First-principles data

We ran M06-SX on HgScAu2Si2 [P-6m2, #187] (+3% (0001) biaxial strain) and found that its computed band gap is 0.00 eV. We ran SOGGA on ZrHfRu [I4mm, #107] and found that its computed band gap is 0.00 eV. We ran PET-OMat-S (machine-learned potential) on TiNb2Mn3 [P4/mmm, #123] (remark: without LO-TO splitting) and found that its highest zone-center phonon frequency is 316 cm-1. We ran PET-OMat-S (machine-learned potential) on Ta2Ni [Fmmm, #69] and found that its formation energy is -0.12 eV/atom.